Computed values

Ge2Se3 [#63]
functional: r2SCAN+rVV10
heat of formation: -0.24 eV per atom

InMo3Se6 [Amm2]
functional: r2SCAN
heat of formation: -0.59 eV per atom

Ba3Y2Ge2Se4 [#166]
functional: r2SCAN+rVV10
heat of formation: -1.81 eV per atom

CaInGaO4 [#62]
functional: r2SCAN
heat of formation: -2.33 eV per atom